{"compound": "CuIn2", "space_group": "Fm-3m", "method": "r²SCAN", "ρ(300 K) [μΩ cm]": 4.9}
{"compound": "rhombohedral In1 Sc1 Se2", "space_group": "R3̄m, #166", "system": "p-type conduction", "method": "r²SCAN+SOC", "remark": "The undoped crystal's own electrons and holes change the coefficient by 10 μV/K or more up to 10¹⁹ per cm³ at 600 K and up to 10¹⁹ at 900 K, and the second set's often at heavier doping and lower temperature too. Those values hang on the gap, and on giving electrons and holes the same relaxation time. r2SCAN usually makes a gap too narrow. HSE06 gives these bands a gap of 0.44 eV", "Seebeck coefficient S at T = 900 K and doping concentration 1e+18 cm⁻³ [μV/K]": 88, "Seebeck coefficient S at T = 900 K and doping concentration 1e+19 cm⁻³ [μV/K]": 111, "Seebeck coefficient S at T = 900 K and doping concentration 1e+20 cm⁻³ [μV/K]": 103}